{"compound": "single Pd adatom on a freestanding 1T-HfSe2 monolayer", "method": "dielectric-dependent range-separated hybrid r2SCAN", "stable charge state at midgap Fermi level [e]": 0.00, "lone stable charge state [e]": 0.00}
{"compound": "Nb_Mo+C_S complex, two substituents on neighbouring sites, in isolated free-standing monolayer 2H-MoS2", "method": "dielectric-dependent range-separated hybrid r2SCAN", "remark": "a charge is only barely stable", "stable charge state at midgap Fermi level [e]": -1, "upper limit of the stable charge-state range [e]": 1, "lower end of the range of stable charges [e]": -2}
{"compound": "OH on Se's site in free-standing monolayer SnSe (puckered)", "method": "rev-vdW-DF2", "stable charge state at midgap Fermi level [e]": 1}
{"compound": "single Pt adatom on a freestanding 1T-ZrSe2 monolayer", "method": "r2SCAN+rVV10", "stable charge state at midgap Fermi level [e]": 0.00}
{"compound": "Co-for-Zr substitution in a freestanding 1T-phase ZrS2 monolayer", "method": "r2SCAN+rVV10", "stable charge state at midgap Fermi level [e]": -1}
{"compound": "C substituting for an inner N atom in freestanding single-layer WSi2N4", "method": "r2SCAN+rVV10", "stable charge state at midgap Fermi level [e]": -1}
{"compound": "Ag replacing one Pd atom in isolated 1L pentagonal PdS2", "method": "r2SCAN+rVV10", "stable charge state at midgap Fermi level [e]": 0.00}
{"compound": "single Sn adatom on a freestanding 1T-PtSe2 monolayer", "method": "r2SCAN+rVV10", "stable charge state at midgap Fermi level [e]": 0.00}
{"compound": "tantalum occupying one tungsten site in a single layer of 2H-WSe2 in vacuum with both in-plane lattice constants reduced by 2%", "method": "rev-vdW-DF2", "stable charge state at midgap Fermi level [e]": -1}
{"compound": "S-site CF substitutional in a freestanding trigonal-prismatic (2H) WS2 monolayer", "method": "dielectric-dependent range-separated hybrid r2SCAN", "remark": "a charge is only barely stable", "stable charge state at midgap Fermi level [e]": -1, "upper limit of the stable charge-state range [e]": 1, "lower end of the range of stable charges [e]": -1}
{"compound": "Al7BN8", "space_group": "Cm", "system": "C(i) defect, chemically ordered alloy, elemental reservoirs (Δμ_i = 0 for all species)", "method": "r2SCAN with HSE06 band edges", "remark": "a lower state may be missing; not checked against measurements", "most stable charge state with the Fermi level at midgap [e]": 1}